Computed values

| crystal | case | method | remark | result |
|---|---|---|---|---|
| periodic (100) heterostructure of rutile-structured TiO₂ and SnO₂ | 2 and 1 cation planes in turn, stress-free, space group Pnn2, the ideal rutile cell's axes | r²SCAN+rVV10 | not checked against measurements; the rutile cell can't hold a distortion that may lower it; functionals disagree on how polar it is; the cell is polar, so this may be a frozen ferroelectric's response; undoped rutile TiO2 comes out much too soft | formal-charge ionic polarization 10.5 μC cm⁻² |
| amorphous indium zinc oxide with an atomic In:Zn ratio of 1:3 | Zn atom (bonded to 3 O and 1 H; to 4 O without the defect; 1.70 Å from the defect) at an O vacancy holding two H (charge +2; as one H on metal and a hydroxyl; the missing O was bonded to 1 In and 3 Zn; nearest metals Zn at 1.9 Å, Zn at 1.9 Å, In at 2.4 Å, Zn at 2.5 Å and Zn at 3.0 Å) | LAK on r²SCAN geometries | such values missed their lab check; a learned potential made the glass | ⁶⁷Zn quadrupole coupling constant (C_Q) -12.3 MHz |
| amorphous SiO₂ with 4.1 OH/nm² | inhibitor layer of (dimethylamino)dimethyl(3,3,3-trifluoropropyl)silane (bound by SiMe2(C2H4CF3)(NMe2) + H* → SiC5H10F3* + C2H7N), surface cell area 1.45 nm² | optB88-vdW//r²SCAN+rVV10 | r2SCAN+rVV10 missed its lab check on layers' densities and losses; one patch of a glass that a learned potential made; the slab has a lower form | reaction energy per molecule for raising the grafting density from 0 to 0.7 nm⁻² -1.36 eV; reaction energy per molecule for raising the grafting density from 0.7 to 1.4 nm⁻² -1.32 eV; reaction energy per molecule for raising the grafting density from 1.4 to 2.1 nm⁻² -1.20 eV; reaction energy per molecule for raising the grafting density from 2.1 to 2.8 nm⁻² -0.77 eV |
| an isolated pair of neutral I and Re atoms | lowest electronic state found, head-on collision, by centre-of-mass energy | scalar-relativistic PBE0 | not checked against measurements; lacks spin-orbit coupling, which matters here | internuclear separation at closest approach for E = 1 eV 2.039 angstrom; internuclear separation at closest approach for E = 3 eV 1.950 angstrom; internuclear separation at closest approach for E = 10 eV 1.779 angstrom; internuclear separation at closest approach for E = 30 eV 1.559 angstrom; internuclear separation at closest approach for E = 100 eV 1.274 angstrom |
| aqueous-phase [Mn(NH₃)₂(OH)(H₂O)₂]+ | trigonal bipyramidal, sextet | ωB97M-V/SMD//B3LYP-D4 with no outer waters | - | IAO partial charge of Mn 1.41 e; avg. IAO charge per bound NH3 0.12 e; IAO charge per coordinated H2O (avg.) 0.07 e; sum of IAO atomic charges over the OH ligand -0.79 e; q_IAO(most positive H) 0.429 e; unpaired spin population on the Mn atom 4.79 |
| gas-phase dissociative ionization e⁻ + SnMe3(OAc) → SnMe2(OAc)⁺ + CH3 + 2 e⁻ | - | ωB97M-V//ωB97X-D3(BJ) | not checked against measurements | reaction threshold energy from thermochemistry at 0 K 8.83 eV |
| an extra In atom in amorphous sp²-bonded BN | charge +1, Fermi level at mid-gap, mean over cells' lowest sites | HSE06 on r²SCAN geometries | not checked against measurements; the glass is a bond-switching model; the glass settled further in some cells | E_sol (ref. free In atom) -2.14 eV |
| free-standing (101)-cut membrane of rutile-structured TiO₂ (P42/mnm) comprising 6 cationic layers | 2×1 supercell, 5 HF adsorbed on each surface per 50 Å² cell | r²SCAN+rVV10 | not checked against measurements | interlayer relaxation between cation layers 1 and 2 relative to the bulk (numbered from the surface, averaged over both faces) 1.3 %; interlayer relaxation between cation layers 2 and 3 relative to the bulk (numbered from the surface, averaged over both faces) -0.8 %; interlayer relaxation between cation layers 3 and 4 relative to the bulk (numbered from the surface, averaged over both faces) 0.8 % |